Simulation summary

As on In's site near the interface of HfO2 on In-terminated InAs(001), 3.5 Å into the InAs from interface 2, the lower cation-terminated (001) face of InAs against HfO2, at a site bonded to 4 As by HSE06 (remark: one site in one model; this method missed its lab check) -> isotropic As-75 hyperfine coupling of the atom with the most spin (charge state +1) 162.6 MHz
ZrO2 with the monoclinic P21/c structure and 6.25% cationic substitution by Sn, Zr30Sn2O64 SQS supercell, one configuration, matched to the polar phase's (001) plane at +2% biaxial strain, own lowest-energy orientation by r2SCAN+rVV10 (remark: not checked against measurements) -> shortest edge of the pseudocubic cell 5.149 Å, middle edge of the pseudocubic cell 5.158 Å, longest edge of the pseudocubic cell 5.381 Å
gaseous NFCl2, name: dichlorofluoroamine by binary-encounter-Bethe (BEB) theory on G0W0 levels//ωB97X-D3(BJ) (remark: not checked against measurements) -> electron-impact ionization rate coefficient (Maxwellian electrons, kT = 2 eV) 1.1e-16 m³/s, electron-impact ionization rate coefficient (Maxwellian electrons, kT = 3 eV) 1.2e-15 m³/s, electron-impact ionization rate coefficient (Maxwellian electrons, kT = 5 eV) 9.2e-15 m³/s, electron-impact ionization rate coefficient (Maxwellian electrons, kT = 10 eV) 5.5e-14 m³/s
a Si vacancy near the interface of SiO2 on the polar faces of 4H-SiC (model 4), 6.4 Å into the 4H-SiC from interface 2, the C face, (000-1), of 4H-SiC against SiO2, at a site bonded to 4 C by HSE06 (remark: one site in one model; the defect moves or rebonds away from this site; a broken-symmetry spin state) -> net spin moment (charge state 0) 0.00 μB, shortest distance across the vacancy, C-C (charge state 0) 1.56 Å, largest Hirshfeld spin of one atom, on C (charge state 0) -0.47 μB